Computed values

[SevenNet-0 (machine-learned potential)] BaCoIn₃ [Pm3̄m]: formation energy per atom = -0.21 eV atom⁻¹
[r2SCAN] MgZn₃O₄ [P4̄m2]: mean κ_lat (T = 300 K) = 33.34 W m⁻¹ K⁻¹, κ_L perpendicular to c at room temperature = 35.74 W m⁻¹ K⁻¹, κ_L along the c axis at room temperature = 28.55 W m⁻¹ K⁻¹, mean phonon thermal conductivity κ_ph at room temperature, excluding phonon-isotope scattering = 36.07 W m⁻¹ K⁻¹
[r2SCAN] Ta₃RuN₄ [P6̄m2]: average volume per atom = 10.8 Å^3/atom
[r2SCAN] Pb₃SrNb₂O₉ [P3̄m1]: average electron effective mass = 0.53 mₑ